First-principles data

[r2SCAN+rVV10 with HSE06 band edges] Ru(0001)/Rb2PtCl6(111) interface (remark: this method failed a lab check: a barrier's change between two metals on one substrate): n-type Schottky barrier height = 1.15 eV, p-type Schottky barrier height = 1.86 eV
[r2SCAN+rVV10] PdF4(010) with a WC(10-10) overlayer: shortest interfacial contact distance = 1.37 angstrom, interfacial dipole shift = -4.81 eV
[r2SCAN+rVV10] Pt(001) on PbF2(111) (fluorite structure): metal–substrate distance = 2.07 angstrom
[r²SCAN] MgNi2P (Pnma): magnetization M = 0.0 Bohr magnetons per atom
[r2SCAN+rVV10] SrAl4O7(110) with a Re(10-11) overlayer, fit 2 (remark: this method failed a lab check: work of separation): interfacial work of separation = 1.99 J/m2
[r2SCAN+rVV10 with HSE06 band edges] PtTeS/PbI2 heterobilayer: electron barrier from PbI2 into PtTeS = -0.947 eV
[r2SCAN+rVV10 with HSE06 band edges] Co2Si(001)/AlN(11-20) interface (remark: this method failed a lab check: a barrier's change between two metals on one substrate): n-type Schottky barrier height = 2.82 eV, p-type Schottky barrier height = 2.83 eV
[r2SCAN+rVV10] I4/mmm TiGa3(001) on Fm-3m HoN(100): shortest interfacial contact distance = 1.94 angstrom, interfacial dipole shift = 1.45 eV